Compound & Symmetry & System & Functional & Calculated energy gap [eV] \\
\hline
C20H8Se2 & #14 & - & r2SCAN+D3(BJ) & 1.95 \\
SnTaMoS6 & #156 & - & SOGGA & 0.00 \\
Zr3TiSe8 & Immm & - & DFT-PBEsol & 0.00 \\
Ti2Co8Zn3InGa2 & #139 & on the lattice of Ti2Rh8Zn3InGa2 & mBEEF & 0.00 \\
Mg4ZnCdO6 & #5 & +1% uniaxial strain along [010] & HSE12 & 4.14 \\
RhNiCu2Al4 & #71 & - & DFT-PBEsol & 0.00 \\
Cs2Na2NiPdSe4 & Pmm2 & - & BLYP & 0.22 \\
NaP3O8 & #12 & - & hybrid DFT (HSE06) & 6.80 \\
CuCN & #183 & -1.2% biaxial strain in the (11-20) plane & rev-vdW-DF2 & 1.10 \\
BaSrSnS4 & #107 & - & hybrid DFT (HSE06) & 1.18 \\
Pd4Ag5 & Immm & - & HSEsol & 0.00 \\
HfZr2S3Se3 & #8 & +1.6% biaxial strain in the (001) plane & HSE03 & 1.31 \\